Computed values

formula, theory, remark, shortest adatom–S bond length at the global-minimum site [Å], "adatom height at the lowest-energy site, relative to the outermost atom of the clean surface [Å]", Bader charge in the most favourable adsorption site [e], "adatom local spin magnetic moment, magnitude, by Hirshfeld analysis at the energetically most favorable site [μB]"
one Al adatom on monolayer MoS2 stretched biaxially by 3%, r2SCAN+rVV10, may depend on the cell and k-mesh, 2.57, 1.72, 1.02, 0.01